Calculated properties

## La2Y2Al3Ga (P-4m2, no. 115)
DFT (PBEsol) results
density of states within about 0.4 eV of the Fermi level: 0.468 states/eV per atom
energy of mixing from LaYAl2 and LaYGa2 in the Fm-3m structure: 5.423 meV/atom

## hcp barium metal, neutral interstitial Ne atom (Ne_i), 36-site supercell
r2SCAN+D3(BJ) results
density of states within about 0.4 eV of the Fermi level: 1.710 states/eV per atom

## Nb2AlC MAX phase, Bi incorporated on the Nb sublattice (Bi_Nb), 1/16 substitution
r2SCAN+SOC results
density of states within about 0.4 eV of the Fermi level: 0.381 states/eV per atom

## D03 triiron aluminide, Ir incorporated on the Fe sublattice (Ir_Fe) (next to 8 Fe), 1/24 substitution
r2SCAN+rVV10 results
density of states within about 0.4 eV of the Fermi level: 0.770 states/eV per atom
spin polarisation near the Fermi level: -56.03 %
net spin moment of the cell: 58.62 μB
largest spin moment on one atom: 2.688 μB